DFT results

[TPSS] InGa2N2Sb (P1): density of states within about 0.4 eV of the Fermi level = 0.188 states/eV per atom
[BEEF-vdW] Mo2Ru2CoIrSi6 (Fmm2, No. 42), under +3.6% shear between [010] and [001]: density of states within about 0.4 eV of the Fermi level = 0.451 states/eV per atom, energy relative to the unstrained cell = 1.518 meV/atom, shear stress = 1.062 GPa
[PBEsol] TaTiRu10 (Imm2): density of states within about 0.4 eV of the Fermi level = 1.033 states/eV per atom, shear modulus (Hill average) = 151.6 GPa, Young's modulus (Hill average) = 389.7 GPa, highest zone-centre vibration of the computed cell = 257.8 cm⁻¹, energy of mixing from TaRu5 and TiRu5 in the P-62m structure = 2.738 meV/atom, Poisson's ratio (Hill average) = 0.285
[HSE06] NiAu (R-3m): density of states within about 0.4 eV of the Fermi level = 0.243 states/eV per atom, spin polarisation near the Fermi level = 1.37 %, largest spin moment on one atom = 1.244 μB